First-principles data

| Compound | Symmetry | Case | Method | Remark | Result |
|---|---|---|---|---|---|
| rhombohedral strontium titanium hydride SrTiH4 | R-3m | external pressure of 4 GPa | r2SCAN meta-GGA | - | density of states within about 0.2 eV of the Fermi level 0.313 states/eV per atom |
| rhombohedral cesium platinum fluoride CsPtF6 | R-3m | uniaxial ε_[1-100] = -3%, ε⊥ = 0 | v2-sregTM | doubtful: a control may not isolate what it is meant to, or may not be quite as described | density of states within about 0.2 eV of the Fermi level 1.574 states/eV per atom |
| tetragonal Sc4Zr2Al2SiC | I4/mmm | uniaxial strain ε = -2.4% along [100] | DFT (PBEsol) | - | density of states within about 0.2 eV of the Fermi level 0.470 states/eV per atom; energy relative to the unstrained cell 4.512 meV/atom; uniaxial stress, positive in tension -2.933 GPa |
| NbAuGa | P63/mmc | - | DFT (PBEsol) | - | density of states within about 0.2 eV of the Fermi level 0.623 states/eV per atom; shear modulus (Hill average) 74.91 GPa; Young's modulus (Hill average) 196.8 GPa; elastic constant C11 296.5 GPa; elastic constant C12 156.7 GPa; elastic constant C13 112.3 GPa |
| rhombohedral Re2SSeTe2 | R3m | - | r2SCAN meta-GGA | - | density of states within about 0.2 eV of the Fermi level 0.539 states/eV per atom; spin polarisation near the Fermi level 68.57 %; largest spin moment on one atom 0.935 μB |
| monoclinic Ti2S2SeTe | Pm | - | r2SCAN+SOC | - | density of states within about 0.2 eV of the Fermi level 0.588 states/eV per atom |
| MgHfYAg | P4mm | on the lattice of MgHfZrAg | DFT (PBEsol) | - | density of states within about 0.2 eV of the Fermi level 0.989 states/eV per atom; mean Fermi velocity 2.889 10⁵ m/s |
| cubic LuPo | Fm-3m | - | vdW-DF | - | density of states within about 0.2 eV of the Fermi level 0.837 states/eV per atom; mean Fermi velocity 6.120 10⁵ m/s |
| orthorhombic LuZr4In intermetallic | Cmmm | - | HSE12s+SOC | - | density of states within about 0.2 eV of the Fermi level 0.715 states/eV per atom |
| tetragonal PtVGeSi | P4mm | - | HSE06 hybrid DFT | - | density of states within about 0.2 eV of the Fermi level 0.522 states/eV per atom |
| hexagonal YZnGa intermetallic | P6_3/mmc | - | DFT-LDA | - | density of states within about 0.2 eV of the Fermi level 0.462 states/eV per atom |
| quaternary Heusler MnFeCoGa | F-43m | - | DFT (PBEsol) | - | density of states within about 0.2 eV of the Fermi level 1.031 states/eV per atom; mean Fermi velocity 1.036 10⁵ m/s; spin polarisation near the Fermi level 90.59 %; largest spin moment on one atom 2.427 μB |
| cubic HfIrCuIn intermetallic | F-43m | - | HSE06 hybrid DFT | - | density of states within about 0.2 eV of the Fermi level 0.478 states/eV per atom; mean Fermi velocity 5.519 10⁵ m/s |
| MoPt2-type VNi2 | - | +3% shear, axes [010] and [100] | r2SCAN+rVV10 | - | density of states within about 0.2 eV of the Fermi level 0.807 states/eV per atom; mean Fermi velocity 3.664 10⁵ m/s; energy relative to the unstrained cell 4.610 meV/atom; shear stress 4.462 GPa |
| tetragonal NbWAu8 intermetallic | P4/m | - | SCAN | - | density of states within about 0.2 eV of the Fermi level 0.854 states/eV per atom |
| Ti6NiAl | Pm-3 | +1% biaxial strain in the (001) plane | r2SCAN meta-GGA | - | density of states within about 0.2 eV of the Fermi level 1.260 states/eV per atom; energy relative to the unstrained cell 1.973 meV/atom; mean in-plane stress, positive in tension 2.052 GPa |
| cubic Ti6PdIn intermetallic | Pm-3 | external pressure of 1.5 GPa | HSE06 hybrid DFT | - | density of states within about 0.2 eV of the Fermi level 0.610 states/eV per atom |
| orthorhombic TaMo2BC | Pmc2_1 | - | HSE06 hybrid DFT | - | density of states within about 0.2 eV of the Fermi level 0.405 states/eV per atom |
| hexagonal hafnium titanium phosphide HfTiP | P-62m | uniaxial strain ε = -0.5% along [11-20] | r2SCAN meta-GGA | - | density of states within about 0.2 eV of the Fermi level 0.828 states/eV per atom; energy relative to the unstrained cell 0.285 meV/atom; uniaxial stress, positive in tension -1.206 GPa |
| monoclinic SnCu2SbBi2 | Cm | - | AM05 | - | density of states within about 0.2 eV of the Fermi level 0.335 states/eV per atom |
| hexagonal LaCdGa intermetallic | P6_3/mmc | - | HSE06 hybrid DFT | - | density of states within about 0.2 eV of the Fermi level 0.411 states/eV per atom |
| tetragonal Hf3Mn2Pd intermetallic | P4/mmm | - | LAK | doubtful: the average over energy may be far from the value at the Fermi level itself, and can even change the other way | density of states within about 0.2 eV of the Fermi level 0.343 states/eV per atom |
| TaWRhNi5 | Amm2 | - | DFT (PBEsol) | - | density of states within about 0.2 eV of the Fermi level 0.686 states/eV per atom |
| tetragonal titanium nickel arsenide TiNi5As | P4/mmm | - | MS2 | - | density of states within about 0.2 eV of the Fermi level 0.449 states/eV per atom |